Simulation summary

| formula | symmetry | theory | remark | result |
|---|---|---|---|---|
| Cr1 Ge1 Ni1 | P63/mmc, hexagonal | PET-OMat-S (machine-learned potential) | not the ground state | elastic tensor component C44 64.50 GPa; Poisson's ratio ν_H in the Hill approximation 0.248; isotropic aggregate V_P 5.093 km s⁻¹; polycrystalline shear wave velocity 2.950 km s⁻¹; θ_D^el 417.0 K |
| As3 Ga6 In1 N4 | R3m, rhombohedral | r²SCAN | - | lattice parameter a 3.582 angstrom; length of lattice vector c 62.43 angstrom; mass density 5.845 g/cm3; mean nearest-neighbour distance 2.069 angstrom; shortest center-to-vertex distance in the As coordination polyhedron 2.328 angstrom; maximum first-shell bond length around arsenic 2.624 angstrom |